crystal & space group & functional & result \\
\hline
ThCs$_2$Br$_4$Cl$_2$ & C2/m, no. 12 & r²SCAN+rVV10 & band centre from the valence band top (filled shells, Br 4p) -1.02 eV; electrons per atom (filled shells, Cl 3p) 5.5; band centre from the valence band top (filled shells, Cl 3p) -1.58 eV \\
Co$_2$Y$_2$SiC & Immm, no. 71 & r²SCAN & mean Bader charge (Y) 1.72 e; mean Bader charge (Co) -0.70 e; mean Bader charge (Si) -0.42 e; mean Bader charge (C) -1.63 e \\
ZnRu$_2$Cr & P4/mmm, no. 123 & r²SCAN & interband ε2 (0.5 eV) 47; interband ε2 (0.75 eV) 33; interband ε2 (1 eV) 35; interband ε2 (1.25 eV) 41; interband ε2 (1.5 eV) 49; interband ε2 (2 eV) 38 \\
Bi$_2$HgSr$_2$ & Cmc2$_1$, no. 36 & HSE06 & calculated band gap 0.0 eV \\